According to PET-OMat-S (machine-learned potential), CoCu2Al3 (space group P4/mmm, #123) has a C44 of 97.04 GPa and a polycrystalline Poisson's ratio ν (Hill average) of 0.330.